Simulation summary

Within PBEsol, α-magnesium antimonide (-3% biaxial strain in the (10-10) plane) is found to have a lowest ω_opt(Γ) (< 0 if imaginary) of 76.53 cm^-1.